| crystal | case | functional | remark | C_Q(⁶⁷Zn) [MHz] | atomic spin population (Voronoi partitioning) [electrons] |
|---|---|---|---|---|---|
| wurtzite zinc oxide | substitutional Ag on the Zn site neighboring substitutional N on the O site (Ag(Zn)–N(O)), charge 0, spin 1, about C1 symmetry, nucleus: Zn with 3 O at 1.95 Å and 1 N at 2.08 Å, 2.08 Å from the atom with the most spin | PBEsol on HSE06 geometries | the ground state is unsure | 19.7 | 0.059 |